IrO2 (P42/mnm), vanadium diffusion via vacancies, substitutional on the Ir site, paired with V_Ir / DFT (r2SCAN) (remark: not checked against measurements) / solute–vacancy binding energy (positive = attractive): 0.87 eV
OsAl (Pm-3m), palladium diffusion via vacancies, substitutional on the Al site, paired with V_Al / optB86b-vdW on r2SCAN geometries (remark: not checked against measurements; a lower, disordered structure isn't counted; in the lowest pair an atom of Os has filled the Al vacancy and left its own site empty) / solute–vacancy binding energy (positive = attractive): 0.47 eV